Simulation summary

eta-AuSn4 (Ccce), -0.8% (010) biaxial strain | r²SCAN | electronic density of states near the Fermi level (within about 0.2 eV): 0.400 states/eV per atom | strain energy: 0.983 meV per atom | average of the two in-plane principal stresses (tension taken as positive): -0.825 GPa
tetragonal RhCu2In (P4/mmm) | TASK | electronic density of states near the Fermi level (within about 0.2 eV): 0.223 states/eV per atom | average vF: 7.359 10⁵ m/s
hexagonal V2RhC (P63/mmc) | HSEsol+SOC | electronic density of states near the Fermi level (within about 0.2 eV): 0.513 states/eV per atom
trigonal Zr3S3Se2Te (P3m1), (0001) plane strained biaxially by -2.4%, remaining dimensions unchanged | DFT-LDA | electronic density of states near the Fermi level (within about 0.2 eV): 0.223 states/eV per atom | strain energy: 13.41 meV per atom | average of the two in-plane principal stresses (tension taken as positive): -3.904 GPa
monoclinic Se (C2/m), at p = 1 GPa | rVV10 | electronic density of states near the Fermi level (within about 0.2 eV): 0.571 states/eV per atom | average vF: 6.322 10⁵ m/s
cubic PtPdNi4 (F-43m) | vdW-DF-cx | electronic density of states near the Fermi level (within about 0.2 eV): 1.737 states/eV per atom | spin polarization near EF: -70.83 % | largest on-site spin moment: 0.654 μ_B
tetragonal EuCo2P2 (I4/mmm) | r²SCAN (remark: doubtful: it relaxed to a cell whose proportions differ from the given one's by over 8%) | electronic density of states near the Fermi level (within about 0.2 eV): 0.664 states/eV per atom | spin polarization near EF: 39.73 % | largest on-site spin moment: 6.738 μ_B
PtRh3 (Pmm2) | HSE | electronic density of states near the Fermi level (within about 0.2 eV): 1.367 states/eV per atom | average vF: 3.778 10⁵ m/s
monoclinic AgTe2S (Cm) | vdW-DF3-opt2 | electronic density of states near the Fermi level (within about 0.2 eV): 0.432 states/eV per atom | average vF: 4.672 10⁵ m/s
orthorhombic CuGeTe (Pmn21), lattice parameters set to PdGeTe values | r²SCAN+SOC | electronic density of states near the Fermi level (within about 0.2 eV): 0.476 states/eV per atom
orthorhombic Sn2Pb2CGe3 (Pmm2) | r²SCAN | electronic density of states near the Fermi level (within about 0.2 eV): 0.169 states/eV per atom
full-Heusler MnCo2Al, -0.8% (001) biaxial strain | HSE | electronic density of states near the Fermi level (within about 0.2 eV): 0.465 states/eV per atom | spin polarization near EF: -43.80 % | largest on-site spin moment: 3.919 μ_B